DFT results

bare TiN(100), Br atom (bonded to Ti of the surface) of reacted HBr (split into Br (on Ti) and H (on Ti)), coverage 0.86 per nm²
functional: PBEsol ΔSCF on r²SCAN+rVV10 geometries
remark: its lab check passed, but had no case like this; other products may be lower
Br 3d5/2 core-level binding energy (CLBE, Fermi-level reference, aligned to one measured peak): 68.38 eV

OH/NH-terminated β-Si$_3$N$_4$(0001) (6.0 OH/nm², 6.0 NH/nm²), etch step (*N)2(*NH)Si(OH) + HF(g) → (*N)2SiF(OH)···*NH2 (HF adding across the Si-N back bond (to *NH), with a neighbouring group of the surface as the proton's relay), 1.50 nm² cell
functional: transition-state theory on HSE06-D3(BJ)//r²SCAN+rVV10 with a ωB97M-V cluster correction
remark: r2SCAN+rVV10 missed its lab check on barriers; the surface is metastable, as it has a lower form
log10 of the forward rate per vacant site (s⁻¹) from the gas at a reactant partial pressure of 1 Torr and 25 °C: -9.8
log10 of the forward rate per vacant site (s⁻¹) from the gas at a reactant partial pressure of 1 Torr and 250 °C: -4.6
log10 of the forward rate per vacant site (s⁻¹) from the gas at a reactant partial pressure of 1 Torr and 600 °C: -1.9
log₁₀ of the surface reaction rate constant k (s⁻¹) from the adsorbed state at 25 °C: -6.3
log₁₀ of the surface reaction rate constant k (s⁻¹) from the adsorbed state at 250 °C: 1.7
log₁₀ of the surface reaction rate constant k (s⁻¹) from the adsorbed state at 600 °C: 6.0

Si at the Σ7 (321)[-111] symmetric tilt grain boundary in fcc Ir, substituting on the most open Ir site, one solute atom per 0.83 nm²
functional: r2SCAN
remark: this method missed its lab check
energy change on moving the solute from a substitutional site in bulk Ir to the segregation site: -0.77 eV

gas-phase reaction WOF → WF + O
functional: a collision-limit estimate on r²SCAN-D4//PBE0-D3(BJ) with Lindemann falloff
remark: not checked against measurements
log10 of the upper limit to the rate constant in s⁻¹ at 300 °C in 100 Pa of N$_2$: -57.9

anatase-type TiO$_2$ containing 1 oxygen vacancy and 2 Ti-site Gd for every 12 formula units, lowest arrangement found, stress-free, space group P1, the ideal anatase cell's axes a ≤ b
functional: r²SCAN+rVV10
remark: this method missed its lab check; the anatase cell is partly reconstructed
frequency of the a-polarised soft phonon: 228 1/cm
soft-mode frequency along the b axis: 127 1/cm
c-axis soft-mode frequency: 304 1/cm
soft-mode fraction of the ionic dielectric constant along a: 0.08
proportion of the ionic dielectric response along b arising from the soft phonon: 0.11
proportion of the ionic dielectric response along c arising from the soft phonon: 0.09

hydrogenated a-SiC containing 42 atom % H (Si$_{40}$C$_{44}$H$_{60}$ supercell), reaction Si-H + HCl → Si-Cl + H2 of one molecule with one Si-H bond, at one 1.49 Å bond picked for a low transition state and for a low product, with the attacked Si bonded to 1 H and 3 C, and the leaving H to 1 Si
functional: r²SCAN on r²SCAN+rVV10 geometries
remark: the same calculation in r2SCAN+rVV10 missed its lab check on reaction energies; the glass is a bond-switching model
E(reacted glass) + E(gas-phase by-product) − E(pristine glass) − E(gas-phase reactant): -0.91 eV

polar o-phase (Pca21) HfO$_2$ (101) film with 8 layers of metal ions and vacuum on both sides, polar axis c, 1×2 cell, with 1 × (F⁻ added on the positive face and O replaced by F on the negative face) per 73 Å² cell
functional: r²SCAN+rVV10
remark: not checked against measurements
mean bond length of F bound to 1 cation (at the polarization's negative face): 1.91 Å
mean Bader charge of F bound to 1 cation (at the polarization's negative face): -0.70 e
mean cation–O bond length for 2-coordinate O on the negatively polarized surface: 2.00 angstrom
average net Bader charge of O with 2 cation neighbors at the P− surface: -1.25 e
mean cation–O bond length for 3-coordinate O on the negatively polarized surface: 2.11 angstrom
average net Bader charge of O with 3 cation neighbors at the P− surface: -1.31 e

gas-phase reaction MoF5(NiPr2) → MoF5 + NiPr2
functional: CCSD(T)//PBE0-D3(BJ)
remark: not checked against measurements
BDE at 298 K: 218.9 kJ/mol

Si vacancy near the interface of SiO2 on Si(001) under 1.5% biaxial compression, 7.7 Å into the Si from interface 1, at a site bonded to 4 Si
functional: HSE06
remark: one site in one model; this method missed its lab check
E$_t$ − E$_v$ (-1/-2), a-SiO$_2$: 4.34 eV
depth of the (-1/-2) defect level below the conduction band edge of amorphous SiO$_2$: 3.13 eV

TaN(100) (cubic, clean, distorted), N atom (in N2; bonded to N, and to Ta of the surface) of reacted N2O (split into N2 (on Ta) and O (on Ta)), coverage 0.65 per nm²
functional: RPBE ΔSCF on r²SCAN+rVV10 geometries
remark: its lab check passed, but had no case like this; the thin slab distorts; the surface is metastable, as it has a lower form; the slab is probably too thin, so it may be 0.4 eV off; other products may be lower
N 1s core-level binding energy (CLBE, Fermi-level reference, aligned to one measured peak): 399.98 eV
ΔE$_B$(N 1s) relative to the substrate line: 1.53 eV

Ga$_2$O$_3$ with an amorphous structure, Ga atom (bonded to 4 O; to 5 O without the defect; 1.93 Å from the defect) at an O vacancy (charge 0; the missing O was bonded to 3 Ga; nearest metals Ga at 1.3 Å, Ga at 1.8 Å, Ga at 1.9 Å, Ga at 3.2 Å and Ga at 3.4 Å)
functional: r2SCAN
remark: such values missed their lab check; a learned potential made the glass; includes a lasting rearrangement of the glass
nuclear quadrupole coupling constant C_Q of ⁷¹Ga: 40.2 MHz
η (EFG): 0.29

InGaZnO$_4$ with an amorphous structure, In atom (neighbours O at 2.01, 2.11, 2.16 and 2.30 Å; H at 1.75 Å; nearest metal Ga at 3.01 Å; 1.75 Å from the defect) at an O vacancy holding one H (charge -1; as H on metal; the missing O was bonded to 3 In and 1 Zn; nearest metals Zn at 1.6 Å, In at 2.0 Å, In at 2.3 Å, In at 2.5 Å and Ga at 3.6 Å)
functional: LAK ΔSCF on r²SCAN geometries
remark: not checked against measurements; a learned potential made the glass; metals trap two of the electrons, and in HSE06 such forms are almost never as stable as charge +1; without the cell's charged background, about 0.2 eV higher per unit of positive charge
In 3d core-level shift (CLS) from the mean In binding energy in the pristine film: -0.29 eV